{"compound": "tetragonal N4 Sc4 Ti1", "space_group": "No. 87", "system": "(100) facet, 3.5 Å slab", "method": "HSE", "electronic DOS in a window of about ±0.2 eV centered on the Fermi energy [states/eV per atom]": 0.159}
{"compound": "AuSn2", "space_group": "C2/c", "system": "(001) surface, 4.3 Å film", "method": "r2SCAN+SOC", "electronic DOS in a window of about ±0.2 eV centered on the Fermi energy [states/eV per atom]": 0.419}
{"compound": "tetragonal Cr2 Si2 Yb1", "space_group": "No. 139", "system": "(100) facet, 5.6 Å slab", "method": "PBEsol+SOC", "remark": "doubtful; 4f moments left out", "electronic DOS in a window of about ±0.2 eV centered on the Fermi energy [states/eV per atom]": 0.709, "largest atomic spin magnetic moment [μ_B]": 2.300, "maximum magnitude of the site-projected orbital moment [μ_B]": 0.022}
{"compound": "tetragonal Ag2 Ca1 Mg4", "space_group": "No. 136", "system": "(001) facet, 6.8 Å slab", "method": "DFT-LDA", "remark": "doubtful", "electronic DOS in a window of about ±0.2 eV centered on the Fermi energy [states/eV per atom]": 0.523}
{"compound": "Ca2Ag", "space_group": "P-62m", "system": "(10-10) surface, 14.1 Å film", "method": "GGA-PBEsol", "remark": "doubtful", "electronic DOS in a window of about ±0.2 eV centered on the Fermi energy [states/eV per atom]": 0.831}
{"compound": "monoclinic B2 Ni1 Rh3", "space_group": "No. 12", "system": "(100) facet, 10.9 Å slab", "method": "GGA-PBEsol", "electronic DOS in a window of about ±0.2 eV centered on the Fermi energy [states/eV per atom]": 0.919}
{"compound": "Rh5In6", "space_group": "Immm", "system": "(001) surface, 20.3 Å film", "method": "r2SCAN+SOC", "electronic DOS in a window of about ±0.2 eV centered on the Fermi energy [states/eV per atom]": 0.425}
{"compound": "Ag5 Sc6 Sn1", "system": "(001) thin film, slab thickness ca. 7 Å, Miller indices {110} referred to the underlying cubic lattice", "method": "v2-sregTM", "electronic DOS in a window of about ±0.2 eV centered on the Fermi energy [states/eV per atom]": 1.073}
{"compound": "tetragonal Ga3 Re1", "space_group": "No. 136", "system": "(100) facet, 16.2 Å slab", "method": "GGA-PBEsol", "electronic DOS in a window of about ±0.2 eV centered on the Fermi energy [states/eV per atom]": 0.490}
{"compound": "tetragonal Cu1 Pd3 Pt2", "space_group": "No. 123", "system": "(110) facet, 7.8 Å slab", "method": "HSEsol", "electronic DOS in a window of about ±0.2 eV centered on the Fermi energy [states/eV per atom]": 0.664}
{"compound": "tetragonal Nb1 Se4", "space_group": "No. 124", "system": "(100) facet, 17.6 Å slab", "method": "GGA-PBEsol", "electronic DOS in a window of about ±0.2 eV centered on the Fermi energy [states/eV per atom]": 0.318}
{"compound": "trigonal Cr1 Mo2 N4 V1", "space_group": "No. 156", "system": "(11-20) facet, 6.9 Å slab", "method": "GGA-PBEsol", "electronic DOS in a window of about ±0.2 eV centered on the Fermi energy [states/eV per atom]": 0.677}
{"compound": "tetragonal Mg1 Sc1 Zr1", "space_group": "No. 129", "method": "TASK", "electronic DOS in a window of about ±0.2 eV centered on the Fermi energy [states/eV per atom]": 0.691}
{"compound": "tetragonal Ca1 Cu2 Zn2", "space_group": "No. 139", "system": "(100) facet, 4.1 Å slab", "method": "HSE", "electronic DOS in a window of about ±0.2 eV centered on the Fermi energy [states/eV per atom]": 0.344}
{"compound": "tetragonal Al1 Co1 Ni1 Ru1", "space_group": "No. 119", "method": "GGA-PBEsol", "electronic DOS in a window of about ±0.2 eV centered on the Fermi energy [states/eV per atom]": 1.200, "⟨v_F⟩ [10⁵ m/s]": 2.360, "spin polarization ratio near the Fermi energy [%]": -27.35, "Hill shear modulus [GPa]": 68.92, "isotropic Young's modulus in the Voigt–Reuss–Hill (VRH) scheme [GPa]": 186.5, "c11 [GPa]": 266.5}
{"compound": "TiTa2WN4", "space_group": "P3m1", "system": "(11-20) surface, 7.2 Å film", "method": "r2SCAN+D3(BJ)+SOC", "electronic DOS in a window of about ±0.2 eV centered on the Fermi energy [states/eV per atom]": 0.537}
{"compound": "trigonal La1 P2 Pt2 Sr1", "space_group": "No. 164", "system": "(11-20) facet, 6.2 Å slab", "method": "HISS", "electronic DOS in a window of about ±0.2 eV centered on the Fermi energy [states/eV per atom]": 0.493}
{"compound": "Au4 Cu5 Zn1", "system": "(100) thin film, around 13 Å in thickness, indices relative to the ordered structure's axes, outermost Au exchanged for Hg", "method": "GGA-PBEsol", "remark": "doubtful", "electronic DOS in a window of about ±0.2 eV centered on the Fermi energy [states/eV per atom]": 0.271}
{"compound": "Ga (elemental gallium)", "system": "(010) thin film, ~12 Å thick, outermost Ga replaced by In", "method": "HSE", "remark": "doubtful", "electronic DOS in a window of about ±0.2 eV centered on the Fermi energy [states/eV per atom]": 0.336}
{"compound": "orthorhombic In2 Mg1 Rh3", "space_group": "No. 65", "system": "(010) facet, 20.1 Å slab", "method": "GGA-PBEsol", "electronic DOS in a window of about ±0.2 eV centered on the Fermi energy [states/eV per atom]": 0.400}
{"compound": "TaRh2", "space_group": "Cmcm", "system": "(001) surface, 3.9 Å film", "method": "DFT-LDA", "electronic DOS in a window of about ±0.2 eV centered on the Fermi energy [states/eV per atom]": 0.972}
{"compound": "tetragonal As1 Nd1 O1 Zn1", "space_group": "No. 129", "system": "(100) facet, 4.0 Å slab", "method": "PBEsol+SOC", "electronic DOS in a window of about ±0.2 eV centered on the Fermi energy [states/eV per atom]": 0.972, "largest atomic spin magnetic moment [μ_B]": 2.868, "maximum magnitude of the site-projected orbital moment [μ_B]": 2.027}
{"compound": "tetragonal Ba2 O4 Ta1", "space_group": "No. 139", "method": "MGGAC", "electronic DOS in a window of about ±0.2 eV centered on the Fermi energy [states/eV per atom]": 0.305}
{"compound": "Ir3 Mg2 Sb1", "system": "(10-10) thin film, ≈8-Å-thick layer, indices in the ordered crystal's lattice basis", "method": "DFT-LDA", "electronic DOS in a window of about ±0.2 eV centered on the Fermi energy [states/eV per atom]": 0.673}
{"compound": "hexagonal Ag3 Mg3 Pd2", "space_group": "No. 189", "method": "HSE", "electronic DOS in a window of about ±0.2 eV centered on the Fermi energy [states/eV per atom]": 0.296}
{"compound": "cubic Si1 Ta1", "space_group": "No. 198", "system": "(001) facet, 7.5 Å slab", "method": "LDA (VWN)", "electronic DOS in a window of about ±0.2 eV centered on the Fermi energy [states/eV per atom]": 0.532}
{"compound": "hexagonal Ca1 Pt1 Sn1", "space_group": "No. 189", "system": "(10-10) facet, 6.4 Å slab", "method": "GGA-PBEsol", "electronic DOS in a window of about ±0.2 eV centered on the Fermi energy [states/eV per atom]": 0.489}
{"compound": "tetragonal Hf1 Mg1 Zn1", "space_group": "No. 129", "system": "(100) facet, 6.4 Å slab", "method": "r2SCAN+SOC", "electronic DOS in a window of about ±0.2 eV centered on the Fermi energy [states/eV per atom]": 0.694}
{"compound": "cubic Au1 Ca1 Pt1 Sr1", "space_group": "No. 216", "system": "(110) facet, 10.2 Å slab", "method": "DFT-LDA", "remark": "doubtful", "electronic DOS in a window of about ±0.2 eV centered on the Fermi energy [states/eV per atom]": 0.464}
{"compound": "Ir5RhAl6", "space_group": "Cmmm", "system": "(010) surface, 6.3 Å film", "method": "BLYP", "remark": "doubtful", "electronic DOS in a window of about ±0.2 eV centered on the Fermi energy [states/eV per atom]": 0.449}
{"compound": "In2Sn", "space_group": "C2/m", "system": "(001) surface, 13.0 Å film", "method": "GGA-PBEsol", "remark": "doubtful", "electronic DOS in a window of about ±0.2 eV centered on the Fermi energy [states/eV per atom]": 0.468}
{"compound": "tetragonal P1 S4 Sc4", "space_group": "No. 87", "system": "(110) facet, 17.3 Å slab", "method": "r²SCAN", "electronic DOS in a window of about ±0.2 eV centered on the Fermi energy [states/eV per atom]": 0.309}